Computed values

## rhombohedral NaVSe₂ (space group R3̄m)
r²SCAN results
reflectance at 450 nm: 29 %
reflectance at 550 nm: 28 %
reflectance at 633 nm: 28 %
reflectance at 650 nm: 28 %

## monoclinic Pd₈PtSb₂ (space group C2/m)
r²SCAN results
reflectance at 450 nm: 56 %
reflectance at 550 nm: 58 %
reflectance at 633 nm: 61 %
reflectance at 650 nm: 62 %

## monoclinic NaV₂Cl₆ (space group C2/m)
r2SCAN+U results
reflectance at 450 nm: 10 %
reflectance at 550 nm: 10 %
reflectance at 633 nm: 9 %
reflectance at 650 nm: 9 %

## Ir2B (space group Fdd2)
r²SCAN results
reflectance at 450 nm: 51 %
reflectance at 550 nm: 55 %
reflectance at 633 nm: 56 %
reflectance at 650 nm: 57 %